Calculated properties

MACE-MPA-0 (machine-learned potential) run on GeSc2Se2Te2 in R-3m (remark: doubtful: it includes the strain energy of another functional's geometry) finished: energy of formation = -0.36 eV/atom
MACE-MPA-0 (machine-learned potential) run on monoclinic CoGe in C2/m, no. 12, applied [010]–[100] shear of +3% finished: energy relative to the unstrained cell = 3.422 meV/atom, shear stress = 2.755 GPa